Simulation summary

Formula	Space group	Case	Functional	Remark	Result
bare (111)-oriented palladium surface	-	C atom (in CH3In; bonded to 3 H and In) of reacted InMe3 (split into CH3In (on Pd) and 2 × CH3 (on Pd)), adsorbed at an areal density of 0.95/nm²	r2SCAN on r2SCAN+rVV10 geometries	other products may be lower	ground-state Bader charge of C -0.39 e
reaction Al(CH3CH(CH2)CH3)(N(CH3)2)* → Al(CH3CH(CH2)CH3)* + N(CH3)2* on Al-terminated D023-ZrAl3(110)	-	-	harmonic transition-state theory on r2SCAN+rVV10//rev-vdW-DF2	the same calculation in rev-vdW-DF2 missed its lab check on barriers	log₁₀ of the forward rate constant k_f (s⁻¹) at 200 °C 5.3; log₁₀ of the forward rate constant k_f (s⁻¹) at 300 °C 6.8; log₁₀ of the forward rate constant k_f (s⁻¹) at 400 °C 7.8; 300 °C reverse rate constant per site at unit coverages, log10(k/s⁻¹) 6.0
amorphous In-Ga-Zn-O (In:Ga:Zn = 1:1:2)	-	O atom (bonded to 1 Ga and 2 Zn; 3.33 Å from the defect) at interstitial H (charge +1; as a hydroxyl; nearest metals Zn at 2.4 Å, Zn at 2.6 Å, Zn at 2.8 Å, Ga at 2.9 Å and In at 3.0 Å)	LAK on r2SCAN geometries	such values missed their lab check; a learned potential made the glass; includes a lasting rearrangement of the glass	C_Q(¹⁷O) 4.53 MHz
Sn_5/SiO2(101) (α-cristobalite, 2.4 OSiMe3 nm⁻², 2.4 OH nm⁻²)	-	minimum-energy configuration found, non-reacted with the surface	r2SCAN+rVV10	this method missed its lab check; may include a change of the surface itself	E_b/n relative to isolated gas-phase atoms (positive = bound) 2.59 eV
Si–Ge bond scission in aqueous SiH(OH)2-GeH3, a molecular model of SiGe, by H2O with the aid of NH3	-	3 added explicit waters, c(etchant) = 1 mol/L, along the associative path	ωB97M-V/SMD//B3LYP-D4	this method missed its lab check; ωB97M-V's barriers for Ge and SiGe are far above those from measured etch rates	ΔE‡_elec(gas) contribution to ΔG‡ (25 °C) -38.6 kJ mol⁻¹; solvation part of ΔG_act (continuum model, T = 25 °C) 28.9 kJ mol⁻¹; ΔZPE‡ at 25 °C 4.8 kJ mol⁻¹; thermal enthalpy contribution to the Gibbs free energy of activation at 25 °C -3.5 kJ mol⁻¹; entropic contribution (−TΔS‡) to the Gibbs free energy of activation at 25 °C 61.3 kJ mol⁻¹
ZrSSe monolayer (Se-Zr-S from the bottom) on SnS2, the upper layer displaced by 7/12 of the long diagonal of the cell relative to AbC CbA stacking	-	stacking written bottom to top (capitals = anions), both layers on one strained lattice, AbC AcB at 1/3	r2SCAN+rVV10	not checked against measurements	energy referenced to the AbC AcB stacking order 0.60 meV per unit cell; distance from the top atomic plane of the lower layer to the bottom atomic plane of the upper layer 3.148 Å; potential step ΔV (upper minus lower vacuum) 3.0 mV
beta-Ga2O3	C2/m, monoclinic	Ti incorporated on the Ga sublattice complexed with C incorporated on the O sublattice (Ti_Ga–C_O), charge +1, on the O site with 3 Ga at 1.84 to 1.94 Å and the Ga site with 6 O at 1.94 to 2.07 Å, atom: O with 2 Ga at 1.86 to 2.01 Å and 1 Ti at 1.90 Å, 1.9 Å from the defect	DFT-r2SCAN	-	ground-state Bader charge of O -1.26 e; defect-induced change in the Bader charge on oxygen 0.04 e
amorphous In-Ga-Zn-O (In:Ga:Zn = 4:2:3)	-	In atom (bonded to 5 O; to 6 O without the defect; 2.45 Å from the defect) at an O vacancy with one H 2.2 Å away (charge -1; as H on metal; the missing O was bonded to 1 In, 1 Ga and 2 Zn; the metals nearest to the vacant site are Zn at 1.4 Å, Ga at 1.5 Å, Zn at 2.0 Å, In at 2.4 Å and Zn at 3.4 Å)	DFT-r2SCAN	such values missed their lab check, which had only other elements; a learned potential made the glass; it may ionize in a larger cell; metals trap two of the electrons, and in HSE06 such forms are almost never as stable as charge +1; the sign means little, as η is near 1	¹¹⁵In quadrupolar coupling constant C_Q 273 MHz; asymmetry parameter of the nuclear quadrupole interaction 0.98
a-InGaZnO4 (low density, 5.24 g/cc)	-	O atom (bonded to 3 In; to 4 In without the defect; 3.60 Å from the defect) at an O vacancy with one H 4.2 Å away (charge -1; as H on metal; the missing O was bonded to 2 In and 1 Zn; the metals nearest to the vacant site are In at 1.6 Å, In at 1.8 Å, Zn at 2.2 Å, Zn at 2.6 Å and In at 3.4 Å)	LAK on r2SCAN geometries	such values missed their lab check; a learned potential made the glass; metals trap two of the electrons, and in HSE06 such forms are almost never as stable as charge +1	C_Q(¹⁷O) 4.47 MHz
amorphous In-Zn oxide (In:Zn = 1:5)	-	In atom (bonded to 6 O; 3.64 Å from the defect) at an O vacancy holding one H (charge -1; as H on metal; the missing O was bonded to 4 Zn; nearest metals Zn at 1.9 Å, Zn at 1.9 Å, Zn at 2.0 Å, Zn at 2.5 Å and In at 3.0 Å)	LAK on r2SCAN geometries	such values missed their lab check, which had only other elements; a learned potential made the glass; it may ionize in a larger cell; metals trap two of the electrons, and in HSE06 such forms are almost never as stable as charge +1; the sign means little, as η is near 1	¹¹⁵In quadrupolar coupling constant C_Q -188 MHz
rhombohedral Bi2Se3	R-3m	Si on Bi's site	r2SCAN+rVV10	-	QTAIM charge of the Si atom with the defect in the +1 charge state 2.08 e
wurtzite Al0.67Sc0.33N with Mg on 4.17% of the cation sites and Si on 4.17% of the cation sites	-	stress-free, one quasi-random Al28Sc16Si2Mg2N48 cell, uniform polarization reversal through the layered hexagonal structure	DFT (LDA)	not checked against measurements	energy barrier for polarization reversal 48.0 meV per formula unit; total energy change on polarization reversal with the dopant configuration frozen 3.9 meV per formula unit; P_sp (half the switching charge along c) 110.2 μC cm⁻²